According to r2SCAN, NaMnP in P4/nmm (at 300 K) has a frequency at 50% cumulative lattice thermal conductivity for 100 nm grains of 86 1/cm and a frequency at 90% cumulative lattice thermal conductivity for 100 nm grains of 169 1/cm.

At the r2SCAN level, MgCdGe2P4 in No. 82 (300 K) shows a frequency at 50% cumulative lattice thermal conductivity for 100 nm grains of 63 1/cm and a frequency at 90% cumulative lattice thermal conductivity for 100 nm grains of 164 1/cm.